First-principles data

When HfCu5Al7 (Imm2) is calculated with DFT-r2SCAN, the 450 nm reflectance is 61 %, the 550 nm reflectance is 61 %, the 633 nm reflectance is 60 % and the 650 nm reflectance is 60 %.
We ran DFT-r2SCAN on CoNiP (P4/nmm) and found that its 450 nm reflectance is 48 %, its 550 nm reflectance is 52 %, its 633 nm reflectance is 55 % and its 650 nm reflectance is 56 %.
We ran DFT-r2SCAN on MgZr3Co4 (R-3m) and found that its 450 nm reflectance is 52 %, its 550 nm reflectance is 50 %, its 633 nm reflectance is 50 % and its 650 nm reflectance is 51 %.
We ran DFT-r2SCAN on Y3Pd3In2Sn (Amm2) and found that its 450 nm reflectance is 49 %, its 550 nm reflectance is 47 %, its 633 nm reflectance is 50 % and its 650 nm reflectance is 50 %.
We ran DFT-r2SCAN on Mg4Pt5Zn (P4/mmm) and found that its 450 nm reflectance is 57 %, its 550 nm reflectance is 59 %, its 633 nm reflectance is 64 % and its 650 nm reflectance is 64 %.
We ran DFT-r2SCAN on Ca3CuIn3Ge2 (P-62m) and found that its 450 nm reflectance is 54 %, its 550 nm reflectance is 62 %, its 633 nm reflectance is 59 % and its 650 nm reflectance is 56 %.
We ran DFT-r2SCAN on YMn2Al2C (P4/mmm) and found that its 450 nm reflectance is 45 %, its 550 nm reflectance is 48 %, its 633 nm reflectance is 55 % and its 650 nm reflectance is 56 %.
We ran DFT-r2SCAN on La2MnCuAs2O2 (P-4m2) and found that its 450 nm reflectance is 35 %, its 550 nm reflectance is 32 %, its 633 nm reflectance is 29 % and its 650 nm reflectance is 28 %.
When YTa6Sn6 (P6/mmm) is calculated with DFT-r2SCAN, the 450 nm reflectance is 46 %, the 550 nm reflectance is 49 %, the 633 nm reflectance is 52 % and the 650 nm reflectance is 53 %.
We ran DFT-r2SCAN on LaSc4Au5 (P4/mmm) and found that its 450 nm reflectance is 35 %, its 550 nm reflectance is 44 %, its 633 nm reflectance is 50 % and its 650 nm reflectance is 51 %.
We ran DFT-r2SCAN on BaSrPtAg (Amm2) and found that its 450 nm reflectance is 44 %, its 550 nm reflectance is 39 %, its 633 nm reflectance is 41 % and its 650 nm reflectance is 44 %.
When La2Ni2Al (Immm) is calculated with DFT-r2SCAN, the 450 nm reflectance is 57 %, the 550 nm reflectance is 55 %, the 633 nm reflectance is 58 % and the 650 nm reflectance is 59 %.
When Hf3Rh2Sn3 (P-62m) is calculated with DFT-r2SCAN, the 450 nm reflectance is 51 %, the 550 nm reflectance is 52 %, the 633 nm reflectance is 55 % and the 650 nm reflectance is 56 %.
When TbZnSn2 (P4/nmm) is calculated with DFT-r2SCAN, the 450 nm reflectance is 59 %, the 550 nm reflectance is 55 %, the 633 nm reflectance is 54 % and the 650 nm reflectance is 53 %.
We ran DFT-r2SCAN on RhPdAuSn (Pmmm) and found that its 450 nm reflectance is 51 %, its 550 nm reflectance is 54 %, its 633 nm reflectance is 58 % and its 650 nm reflectance is 59 %.
We ran DFT-r2SCAN on Mg2Ni2AgZn5 (P4/mbm) and found that its 450 nm reflectance is 63 %, its 550 nm reflectance is 58 %, its 633 nm reflectance is 66 % and its 650 nm reflectance is 68 %.
We ran DFT-r2SCAN on Sr3Zn2Al4 (C2/m) and found that its 450 nm reflectance is 51 %, its 550 nm reflectance is 53 %, its 633 nm reflectance is 56 % and its 650 nm reflectance is 55 %.
When InTe (indium monotelluride) (P63/mmc) is calculated with r²SCAN+rVV10, the 450 nm reflectance is 47 %, the 550 nm reflectance is 45 %, the 633 nm reflectance is 35 % and the 650 nm reflectance is 34 %.
When Ti6InSb (Pm-3) is calculated with DFT-r2SCAN, the 450 nm reflectance is 53 %, the 550 nm reflectance is 56 %, the 633 nm reflectance is 55 % and the 650 nm reflectance is 55 %.
We ran DFT-r2SCAN on BaTa2Nb2O6 (P4/mmm) and found that its 450 nm reflectance is 35 %, its 550 nm reflectance is 43 %, its 633 nm reflectance is 35 % and its 650 nm reflectance is 35 %.
We ran DFT-r2SCAN on TiNb2Rh (P4mm) and found that its 450 nm reflectance is 52 %, its 550 nm reflectance is 60 %, its 633 nm reflectance is 65 % and its 650 nm reflectance is 66 %.
When ZrVFe4 (F-43m) is calculated with DFT-r2SCAN, the 450 nm reflectance is 53 %, the 550 nm reflectance is 64 %, the 633 nm reflectance is 61 % and the 650 nm reflectance is 61 %.
We ran DFT-r2SCAN on BaMoFeP2 (I-4m2) and found that its 450 nm reflectance is 44 %, its 550 nm reflectance is 41 %, its 633 nm reflectance is 40 % and its 650 nm reflectance is 41 %.
We ran DFT-r2SCAN on ZrNiRhZn (F-43m) and found that its 450 nm reflectance is 49 %, its 550 nm reflectance is 49 %, its 633 nm reflectance is 38 % and its 650 nm reflectance is 37 %.
When La2PdAu (Pmc21) is calculated with DFT-r2SCAN, the 450 nm reflectance is 43 %, the 550 nm reflectance is 51 %, the 633 nm reflectance is 51 % and the 650 nm reflectance is 52 %.
We ran r²SCAN+rVV10 on AuSn4Sb2 (C2/m) and found that its 450 nm reflectance is 59 %, its 550 nm reflectance is 60 %, its 633 nm reflectance is 64 % and its 650 nm reflectance is 65 %.
When Ba2Ni2Ge2N (C2/m) is calculated with DFT-r2SCAN, the 450 nm reflectance is 41 %, the 550 nm reflectance is 45 %, the 633 nm reflectance is 47 % and the 650 nm reflectance is 48 %.
When Zr3RhC (Cmcm) is calculated with DFT-r2SCAN, the 450 nm reflectance is 43 %, the 550 nm reflectance is 54 %, the 633 nm reflectance is 54 % and the 650 nm reflectance is 54 %.
We ran r²SCAN+rVV10 on Ba5GaBr5 (C2/m) and found that its 450 nm reflectance is 13 %, its 550 nm reflectance is 16 %, its 633 nm reflectance is 19 % and its 650 nm reflectance is 20 %.
When Ba2In (I4/mmm) is calculated with DFT-r2SCAN, the 450 nm reflectance is 39 %, the 550 nm reflectance is 52 %, the 633 nm reflectance is 50 % and the 650 nm reflectance is 50 %.
When Zr2PdGe2 (P4/mbm) is calculated with DFT-r2SCAN, the 450 nm reflectance is 44 %, the 550 nm reflectance is 45 %, the 633 nm reflectance is 46 % and the 650 nm reflectance is 47 %.
When Mg2Ni3In (P63/mmc) is calculated with DFT-r2SCAN, the 450 nm reflectance is 47 %, the 550 nm reflectance is 52 %, the 633 nm reflectance is 62 % and the 650 nm reflectance is 63 %.